We ran GW (G₀W₀@r2SCAN) on Mo3S8 (space group P3m1) (start: r²SCAN) and found that its calculated band gap is 1.99 eV.
When RuSeS (space group Pmn2$_{1}$, No. 31) is calculated with r2SCAN, the calculated band gap is 0.88 eV.